DFT results

compound & symmetry & system & theory & remark & result \\
\hline
monoclinic rubidium plutonium vanadium oxide RbPuV$_2$O$_8$ & No. 12 & - & hybrid DFT (HSE06) & - & calculated E$_g$ (direct) 2.60 eV \\
tetragonal scandium gold arsenide ScAuAs$_2$ & No. 129 & - & DFT (r2SCAN) & - & modulus of the gold nuclear quadrupole coupling e²Qq/h 136 MHz; highest zero-field quadrupole resonance frequency of the Au nuclei 68.2 MHz \\
tetragonal Cr-Ag-Au compound Cr$_2$AgAu$_9$ & No. 123 & - & r²SCAN with spin–orbit coupling & - & orbital moment μ$_L$ of Cr for spins parallel to the a axis -0.030 Bohr magnetons \\
monoclinic LuYO$_2$(O$_2$) & No. 8 & hole carriers & HSE06 with spin–orbit coupling & - & Seebeck coefficient (1e+18 cm⁻³ doping, 900 K) 841 uV/K; Seebeck coefficient (1e+19 cm⁻³ doping, 900 K) 642 uV/K; Seebeck coefficient (1e+20 cm⁻³ doping, 900 K) 445 uV/K; Seebeck coefficient (1e+21 cm⁻³ doping, 900 K) 253 uV/K \\
alpha-AgSO$_4$ & No. 15 & - & r²SCAN shifted to the HSE06 gap & - & RI at 589 nm 4.86 \\
Ba2TeSe5 & Cm & - & r²SCAN+rVV10 & - & rms vibrational amplitude of Se in the a direction at 298 K 0.130 Å; root-mean-square displacement of selenium atoms along b at 298 K 0.111 Å; u$_{rms}$,∥c(Se, 298 K) 0.115 Å \\
tetragonal Ag$_2$BaGeS$_4$ (001)/cubic CsPbF$_3$ (100) stack & - & - & r²SCAN+rVV10 with HSE06 band edges & this method missed its lab check & electron barrier from the substrate into the film -0.12 eV \\
tetragonal Cr-Mn-Co compound CrMnCo$_2$ & No. 123 & - & DFT (r2SCAN) & - & shear elastic modulus 64.9 GPa; Young's modulus E 169 GPa; transverse contraction ratio 0.30; A^U 7.1; K/G 2.18 \\
V4Co5 & I4/mmm & - & r²SCAN with spin–orbit coupling & - & magnetocrystalline anisotropy constant 0.0035 MJ/m³; anisotropy energy E$_{ani}$ 0.0006 meV per magnetic atom \\
hexagonal barium calcium iron oxide Ba$_3$CaFe$_2$O$_9$ & No. 194 & - & r²SCAN with spin–orbit coupling & - & magnetocrystalline anisotropy constant 0.020 MJ/m³; anisotropy energy E$_{ani}$ 0.013 meV per magnetic atom \\
LaTaO4 & Cmc21 & W on Ta's site & r²SCAN with HSE06 band edges & further charges may be stable; The perfect crystal gains by a distortion that a defect or a carrier set off in another calculation, so it is probably unstable at 0 K, and these numbers are for the undistorted form & transition level ε(+/0) measured from the VBM 3.94 eV; transition level ε(+/0) measured down from the CBM 0.97 eV; transition level ε(0/−) measured from the VBM 4.18 eV; transition level ε(0/−) measured down from the CBM 0.73 eV \\
monoclinic Ba-Pt-Sn compound Ba$_2$PtSn$_2$ & No. 12 & - & DFT (r2SCAN) & - & zz component of the Pt electric-field-gradient tensor in its principal axis system 21.7 ×10²¹ V/m²; quadrupole asymmetry parameter for platinum 0.38 \\